First-principles data

Ag5Al (space group P4/mmm), at 3 GPa by PET-MAD-S 1.6 (machine-learned potential) (remark: without LO-TO splitting) => highest-frequency Γ mode without LO–TO splitting 262 cm-1
BaAgCl6 (space group R-3m) by r2SCAN meta-GGA => DOS within ~0.2 eV of E_F 0.336 states/eV per atom
In3GaSe3S (space group Cm), at 2 GPa by PBEsol+D3(BJ) => cell volume per atom 25.1 Å³ per atom
magnesium tin nitride (space group I-42d), [100] axis strained uniaxially by +2% by PET-MAD-S 1.6 (machine-learned potential) => cell volume per atom 14.1 Å³ per atom